DFT results

Within DFT-PBEsol, Fe₃Pt₂Pd₃ (R3̄m, No. 166) (remark: not the ground state) is found to have a volume of 14 Å³/atom. Pb₂SnTeO₄Br₂ (Amm2, No. 38) (ε_biax = +2.4% in the (100) plane) was studied in DFT (r2SCAN), where its volume equals 21 Å³/atom. LiAg2TaSe4 (I-4) (-3% uniaxial strain along [100]) was studied in SG4, where its volume equals 25 Å³/atom. Sn₃AgAu₄Sr₂ (P4̄m2, No. 115) was studied in hybrid DFT (HSE06), where its volume equals 25 Å³/atom. Within vdW-DF3-opt2, CaGeTe₂ (Fd3̄m, No. 227) is found to have a volume of 30 Å³/atom. Zr2TiV6Mn3 (Immm) was studied in DFT-PBEsol, where its volume equals 14 Å³/atom. Within SevenNet-0 (machine-learned potential), ZnMgSe₂ (I4̄2d, No. 122) is found to have a volume of 25 Å³/atom. MgCd5SeTe5 (P3m1) was studied in DFT-PBEsol, where its volume equals 33 Å³/atom.